DFT results

reaction Ru(dmbd)(CO)3* → Ru(CH3C(CH)C(CH2)CH3)(CO)3* + H* on Ru(0001) precovered with 7.5 NH per nm², 1.59 nm² cell, dmbd: 2,3-dimethylbutadiene | r²SCAN+rVV10//rev-vdW-DF2 (remark: the same calculation in rev-vdW-DF2 missed its lab check on clean surfaces' barriers; it binds differently on the clean surface) | TS energy shift, covered minus clean surface, gas-referenced: 1.76 eV
step CH3OH* + Br* → CH3O* + HBr* on Mo(110) with a preadsorbed Br coverage of 5.3 nm⁻², lateral cell area: 1.12 nm² | r²SCAN+rVV10//rev-vdW-DF2 (remark: the same calculation in rev-vdW-DF2 missed its lab check on clean surfaces' barriers) | TS energy shift, covered minus clean surface, gas-referenced: 0.82 eV